DFT results

Calculations on tetragonal AgIr4Sc5 (P4/mmm) with DFT (r2SCAN) yield an interband contribution to ε2 at 0.5 eV of 61, an interband contribution to ε2 at 0.75 eV of 67, an interband contribution to ε2 at 1 eV of 67, an interband contribution to ε2 at 1.25 eV of 41, an interband contribution to ε2 at 1.5 eV of 25 and an interband contribution to ε2 at 2 eV of 12.